First-principles data

At the r²SCAN on HSE06 geometries level, the calcium-zirconium pair (Ca_Hf–Zr_Hf) in baddeleyite-type hafnia (charge -1, spin 1/2, about C1 symmetry, nucleus: Hf with 7 O at 2.04 to 2.24 Å, 3.2 Å from the atom with the most spin) (remark: this charge is never the stable one; the isotropic part lacks core polarization) shows an A_iso(¹⁷⁷Hf) of -6.32 MHz and a ¹⁷⁷Hf anisotropic hyperfine parameter b (A∥ = a + 2b) of -0.26 MHz.